face-centered cubic gold (311) surface, 11.1 Å thick film / PBEsol / work function: 5.16 eV [measured: Au (fcc, Fm-3m): work function 5.22 eV (293 K, photoelectric)]
Li2AgIn [F-43m], (110) surface, 6.9 Å film / PBEsol / work function: 3.82 eV
Ni2GeSi (110) surface [Pmm2], 9.1 Å thick film / PBEsol / work function: 4.61 eV
HfNiSi (hafnium nickel silicide), (110) thin film, slab thickness of about 10 Å, indexed in the ordered cell, Hf atoms nearest the surface replaced with V / PBEsol / work function: 4.68 eV
Hf2ZrTiO8 (hafnium zirconium titanium oxide) [Cmm2], (010)-oriented surface, 3.4 Å thick film / PBE / work function: 5.67 eV
CoP (cobalt monophosphide) [Pnma], (001)-oriented surface, 13.7 Å thick film / PBEsol / work function: 5.08 eV
HfTiC [Cmmm], (010) surface, 15.3 Å film / r2SCAN / work function: 3.57 eV
cubic boron monoarsenide (110) surface [F-43m], 5.1 Å thick film / PBE / work function: 5.50 eV
CoAgSi4 [R-3m], (11-20) surface, 3.8 Å film / PBEsol / work function: 4.80 eV
TiNiGe [Pnma], (010) surface, 5.6 Å film / PBEsol / work function: 4.33 eV
layered TiLiO2 (11-20) surface [R-3m], 8.6 Å thick film / PBE / work function: 2.86 eV
GeSSe [P3m1], sheet, 2 layers / LDA (remark: doubtful) / work function: 5.98 eV
Pd-Al compound PdAl, (110) thin film, approx. thickness 9 Å, Ti instead of the outermost Al / PBEsol / work function: 4.14 eV
Ti-Mo compound TiMo2 [Fmmm], (010)-oriented surface, 6.9 Å thick film / LDA / work function: 5.08 eV
Ru (elemental ruthenium) [Fm-3m], (111)-oriented surface, 8.7 Å thick film / RPBE / work function: 4.75 eV [measured: Ru (hcp, P63/mmc): work function 4.71 eV (298 K)]
NiSi2 (nickel disilicide) [P-3m1], (0001)-oriented surface, 15.9 Å thick film / PBE / work function: 5.53 eV [measured: NiSi2 (Fm-3m): work function 5.03 eV]